First-principles data

At the SevenNet-l3i5 (machine-learned potential) level, lead yttrium zirconium oxide (PbY2ZrO6) (I-42m) (remark: without LO-TO splitting) shows a highest zone-center phonon frequency of 697 cm-1.